DFT results

orthorhombic AuCdTi₄ (space group Pmmn), (2,2) superlattice by DFT-PBEsol (remark: doubtful: it relaxed to a cell whose proportions differ from the given one's by over 8%) → Debye characteristic temperature from elastic data 294.9 K